DFT results

## second saddle point along the reaction path for Zr–O bond rupture by H3PO4 in water-solvated Zr(OH)3-OZr(OH)3 (cluster model for ZrO2), 3 further explicit waters, etchant at 1 mol/L, a path on which the metal first binds the new group; at this point: Zr-O forms
ωB97M-V/SMD//B3LYP-D4 results
Zr-O Wiberg bond order (bond to the leaving group): 0.84
intrinsic atomic orbital charge on the central Zr: 1.75 e
intrinsic atomic orbital charge on the leaving O: -0.81 e
Zr-O Wiberg bond order (forming bond): 0.12

## first TS of Zr-O cleavage (ZrO2 cluster model ZrF3-OZr(OH)3, etching species F⁻, aqueous), 3 further explicit waters, etchant at 1 mol/L, a path on which the metal first binds the new group; at this point: Zr-F forms
ωB97M-V/SMD//B3LYP-D4 results
Zr-O Wiberg bond order (bond to the leaving group): 0.52
intrinsic atomic orbital charge on the central Zr: 1.90 e
intrinsic atomic orbital charge on the leaving O: -0.82 e
Zr-F Wiberg bond order (forming bond): 0.04

## first transition state in the aqueous cleavage of the Zr-O bond of Zr(OH)3-OSi(OH)3 (a cluster model of a silicate of Zr) by H3PO4, 3 further explicit waters, etchant at 1 mol/L, a path on which the metal first binds the new group; at this point: Zr-O forms
ωB97M-V/SMD//B3LYP-D4 results
Zr-O Wiberg bond order (bond to the leaving group): 0.89
intrinsic atomic orbital charge on the central Zr: 1.83 e
intrinsic atomic orbital charge on the leaving O: -0.91 e
Zr-O Wiberg bond order (forming bond): 0.06

## the fifth transition state in the aqueous cleavage of the Zr-O bond of Zr(OH)3-OZr(OH)3 (a cluster model of ZrO2) by HO2⁻ (keeping its O-O bond), 3 further explicit waters, etchant at 1 mol/L, a path on which the metal first binds the new group; at this point: Zr-O breaks
ωB97M-V/SMD//B3LYP-D4 results
Zr-O Wiberg bond order (bond to the leaving group): 0.06
intrinsic atomic orbital charge on the central Zr: 1.74 e
intrinsic atomic orbital charge on the leaving O: -0.87 e

## transition state in the aqueous cleavage of the Zr-O bond of Zr(OH)3-OSi(OH)3 (a cluster model of a silicate of Zr) by acid hydrolysis with H3O⁺, 3 further explicit waters, etchant at 1 mol/L, hydrolysis; at this point: Zr-O breaks
ωB97M-V/SMD//B3LYP-D4 results
Zr-O Wiberg bond order (bond to the leaving group): 0.05
intrinsic atomic orbital charge on the central Zr: 1.85 e
intrinsic atomic orbital charge on the leaving O: -0.89 e

## 1st intermediate of Zr-O cleavage by aq. HF2⁻ (ZrF3-OZr(OH)3, cluster model for ZrO2), 3 further explicit waters, etchant at 1 mol/L, a path on which the metal first binds the new group; at this point: with the bond whole and a new group other than water on the metal
ωB97M-V/SMD//B3LYP-D4 results
Zr-O Wiberg bond order (bond to the leaving group): 0.76
intrinsic atomic orbital charge on the central Zr: 1.83 e
intrinsic atomic orbital charge on the leaving O: -0.83 e

## second intermediate along the pathway by which H2SO4 breaks the Zr–O bond of Zr(OH)3-OZr(OH)3 (a cluster representing ZrO2) in water, 3 further explicit waters, etchant at 1 mol/L, its parts already together, a path on which the metal first binds the new group; at this point: with the bond whole and a new group other than water on the metal
ωB97M-V/SMD//B3LYP-D4 results
Zr-O Wiberg bond order (bond to the leaving group): 0.18
intrinsic atomic orbital charge on the central Zr: 1.73 e
intrinsic atomic orbital charge on the leaving O: -0.68 e